{"compound": "amorphous SiO2 with a surface Si-CH3 density of 4.1 nm⁻²", "system": "C atom (in C2H6In; bonded to 3 H and In; one of 2 alike) of reacted InMe3 (split into C2H6In (on O) and CH3 (on Si)), coverage = 0.69/nm2", "method": "HSE06 ΔSCF on r²SCAN+rVV10 geometries", "remark": "its lab check passed, but had no case like this; one small patch, and a learned potential made the glass; other products may be lower", "core-level C 1s binding energy (from the vacuum level of the adsorbate-free surface, calibrated to one measured line) [eV]": 289.27}
{"compound": "SiH3(NiPr2) adsorbed on hydroxylated wurtzite ZnO(10-10), with 3.0 terminal OH, 3.0 bridging OH and 3.0 H2O per nm²", "system": "coverage 0.75 × 10¹⁴ cm⁻², molecular state", "method": "r²SCAN+rVV10", "remark": "at best metastable, as a reacted form is lower in r2SCAN+rVV10", "deformation energy of the surface [eV]": 0.05, "deformation energy of the adsorbate [eV]": 0.04, "interaction energy of the deformed adsorbate and surface [eV]": -0.78, "nonlocal dispersion term of the adsorption energy [eV]": -0.44}
{"compound": "4H-SiC", "space_group": "P6_3mc", "system": "tungsten in an interstitial position (W_i), total magnetic moment 1 μB for q = +3 and 0 μB for q = +2", "method": "DFT-HSE06", "mass-weighted displacement ΔQ between the charge states (+3/+2) [amu^½ Å]": 1.73, "largest displacement of an atom between the charge states (+3/+2) [Å]": 0.11}
{"compound": "Si(100)-(2×1), with one Cl on each dimer atom", "system": "etch step (*Ge)2(*GeCl)SiCl → the surface without it + SiCl2(g) (SiCl2 leaving, with its neighbour's Cl; Ge in place of three of the site's Si neighbours), 1.18 nm² cell", "method": "HSE06-D3(BJ)//r²SCAN+rVV10", "remark": "r2SCAN+rVV10 missed its lab check on desorption; for the first to leave a perfect terrace", "reaction energy (to the separated products) [eV]": 4.53, "desorption energy of the gaseous product [eV]": 0.78}
{"compound": "w-AlN", "system": "aluminum-site lead (PbAl), net charge -1 e", "method": "DFT-r2SCAN", "displacement of Pb from the lattice site [Å]": 0.15}
{"compound": "interstitial S atom in the subsurface layers of the Al/Sc-terminated Al3Sc(111) slab", "system": "S areal density 1.1 nm⁻², energetically preferred site between 2.15 and 4.3 Å deep", "method": "RPBE on rescaled rev-vdW-DF2 geometries", "remark": "the same calculation in rev-vdW-DF2 missed its lab check on pure metals; metastable, as a structure with a displaced host atom lies over 1 eV lower", "absorption energy (S taken from gaseous H2S minus H2, negative if exothermic) [eV]": 1.80, "energy relative to S on the surface [eV]": 3.60}
{"compound": "amorphous PdAl (a-PdAl)", "system": "quenched from the melt, no thermal motion", "method": "LDA + Kubo-Greenwood on PBEsol geometries", "remark": "the same calculation in r2SCAN missed its lab check on glasses; a learned potential made the glass", "residual resistivity [μΩ cm]": 99.6}
{"compound": "gas-phase ion-pair dissociation e⁻ + InH2(NH3) → InH(NH3)⁺ + H⁻ + e⁻", "method": "CCSD(T)//ωB97X-D3(BJ)", "remark": "not checked against measurements", "thermochemical threshold energy at 0 K [eV]": 7.86}
{"compound": "bare TiN(100)", "system": "tetrakis(dimethylamido)zirconium adsorbed on a full inhibitor layer of bis(dimethylamino)dimethylsilane (bound by SiMe2(NMe2)2 → SiC4H12N* + C2H6N*; 1.1 per nm²), less one molecule per cell,, 1.78 nm² cell", "method": "r²SCAN+rVV10", "remark": "its electronic state is in doubt", "shortest distance from the molecule's N to the surface's Ti [Å]": 2.28, "shortest distance from the molecule's Zr to the surface's N [Å]": 2.33, "height of the precursor's Zr above the undisturbed layer's top heavy atom [Å]": -0.5, "net Bader charge of the adsorbed molecule [e]": -0.28}
{"compound": "an isolated pair of neutral Cu and Lu atoms", "system": "lowest electronic state found, relative to the separate atoms", "method": "scalar-relativistic MP2", "remark": "not checked against measurements; less sure, as one determinant describes the pair poorly", "interaction energy (1.4 Å apart) [eV]": 19.02}
{"compound": "gas-phase reaction GaH2(NEtMe) → GaH3 + MeN=CHMe", "method": "r²SCAN-D4//PBE0-D3(BJ)", "remark": "not checked against measurements; the saddle lies below the separated products", "activation enthalpy at 298 K (one step) [kJ/mol]": 128.1}
{"compound": "gaseous SiF4(PMe3)", "system": "name: tetrafluoro(trimethylphosphine)silicon", "method": "ωB97M-V without VV10//ωB97X-D3(BJ)", "remark": "not checked against measurements", "mean static electronic polarizability [Å³]": 12.9}
{"compound": "Cu", "space_group": "Fm-3m", "system": "stretched along [111] with all other stress components relaxed to a constant 2 GPa hydrostatic tension, stress and strain in excess of their hydrostatic values", "method": "RPBE", "true tensile stress (at 1% tensile strain) [GPa]": 1.61, "true tensile stress (at 2.5% tensile strain) [GPa]": 3.93, "true tensile stress (at 5% tensile strain) [GPa]": 7.36, "true tensile stress (at 7.5% tensile strain) [GPa]": 10.2, "true tensile stress (at 10% tensile strain) [GPa]": 12.5}
{"compound": "volume diffusion of Co in BCC Nb", "method": "RPBE", "remark": "the same calculation in r2SCAN missed its lab check", "migration barrier of the Co interstitial or interstitialcy [eV]": 0.05}
{"compound": "amorphous In-Ga-O with In:Ga = 3:1", "system": "O atom (neighbours Ga at 1.93 Å (which has 5 O), In at 2.08 Å (4 O), In at 2.24 Å (6 O), In at 2.30 Å (5 O); 2.91 Å from the defect) at an O vacancy (charge +1; the missing O was bonded to 3 In; nearest metals In at 2.1 Å, In at 2.3 Å, In at 2.4 Å, In at 2.8 Å and Ga at 3.7 Å)", "method": "HSE06 on r²SCAN geometries", "remark": "a learned potential made the glass; it may ionize in a larger cell; this form is never the stable one in HSE06", "net s spin on the atom (in its PAW sphere) [electrons]": 0.008, "net p spin on the atom (in its PAW sphere) [electrons]": 0.057}
{"compound": "lithium adatom on a free-standing trigonal-prismatic (2H) MoS2 monolayer", "method": "r²SCAN+rVV10", "remark": "depends on the cell's size; a carrier spreads over the cell; not checked against measurements", "formation energy when neutral (from bcc Li) [eV]": -0.38}
{"compound": "gas-phase reaction Al(MeCp)(CH3)2 → AlH(CH3)2 + cyclo[C(CH2)CHCHCHCH]", "method": "rev-vdW-DF2//PBE0-D3(BJ)", "remark": "the same calculation in ωB97M-V missed its lab check", "reaction enthalpy at 298 K [kJ/mol]": 176.3}
{"compound": "W", "space_group": "Pm-3n", "system": "O_i migration, O2 atmosphere at 1 bar, treated as a dilute solid solution with no compound precipitation", "method": "PBEsol + harmonic transition-state theory on rescaled r²SCAN geometries and vibrations", "remark": "the same calculation in r2SCAN missed its lab check on diffusivities; beyond the dilute limit, so only a formal value", "log10 of the permeability in atoms/(m s) (100 °C)": 8.4, "log10 of the permeability in atoms/(m s) (400 °C)": 12.4}
{"compound": "adsorbate-free TiN(100) paired with non-crystalline SiO2 bearing 4.1 OH per square nanometre", "system": "initial uptake of (2,4-dimethylpentadienyl)(ethylcyclopentadienyl)ruthenium after the inhibitor ethanol (100 Pa; a full layer wherever it stays), 10 Pa precursor partial pressure", "method": "transition-state theory on optB88-vdW//r²SCAN+rVV10 (no better than guessing on published processes)", "remark": "r2SCAN+rVV10 missed its lab check on sticking probabilities; first steps on ideal surfaces, not a film's selectivity; one patch of a glass that a learned potential made; the slab has a lower form; this approach missed its lab check on selectivity; uptake on SiO2 is rough; uptake on TiN(100) is rough", "log10 of the uptake rate on TiN(100) over that on SiO2 (250 °C)": -56.3, "log10 of the uptake rate on TiN(100) over that on SiO2 (350 °C)": -48.2}
{"compound": "CoAl", "space_group": "Pm-3m", "system": "self-supporting film (orientation (100), thickness 2.96 nm), 21-layer slab, Al-terminated on both sides", "method": "DFT-PBEsol", "density of states at the Fermi level [states/(eV atom)]": 0.407}
{"compound": "MoO2Cl2* → MoOCl2* + O* on H-precovered, Si-terminated tetragonal MoSi2(112) (7.3 H/nm²)", "system": "in-plane cell area 1.24 nm²", "method": "optB88-vdW//rev-vdW-DF2", "remark": "the same calculation in rev-vdW-DF2 missed its lab check on clean surfaces' barriers; the surface itself rearranges; the layer rearranges into a higher form than its reference, and a lower one may exist; the clean surface was searched harder than the layer", "energy of the transition state less that on the clean surface, both relative to the gas [eV]": 0.26}
{"compound": "the reaction Rh(CH3)F5* → RhF5* + CH3* on Rh(111)", "method": "rev-vdW-DF2", "remark": "this method missed its lab check; a much lower path may exist", "activation barrier from the adsorbed reactant [eV]": 1.35}
{"compound": "Ir(111), with a quarter layer of O in fcc hollows (2×2)", "system": "surface Ir atom (bonded to 9 Ir, and to N of the adsorbate; 1.2 Å below the adsorbate-free surface's top heavy atom) beside intact adsorbed N2O, coverage 0.98 per nm²", "method": "RPBE ΔSCF on r²SCAN+rVV10 geometries", "remark": "at best metastable, as a reacted form is lower", "core-level Ir 4f7/2 binding energy (from the Fermi level, calibrated to one measured line) [eV]": 60.64, "core-level Ir 4f7/2 binding-energy shift (relative to the substrate's own line) [eV]": -0.16}
{"compound": "amorphous In-Ga-Zn oxide (In:Ga:Zn = 2:1:1)", "system": "O atom (bonded to 1 Ga and 2 Zn; 2.87 Å from the defect) at an O vacancy holding one H (charge -1; as H on metal; the missing O was bonded to 3 In and 1 Zn; nearest metals Zn at 1.9 Å, In at 2.2 Å, In at 2.2 Å, In at 2.8 Å and Zn at 3.5 Å)", "method": "LAK on r²SCAN geometries", "remark": "such values missed their lab check; a learned potential made the glass; it may ionize in a larger cell; metals trap two of the electrons, and in HSE06 such forms are almost never as stable as charge +1", "quadrupole coupling C_Q of ¹⁷O [MHz]": -4.72}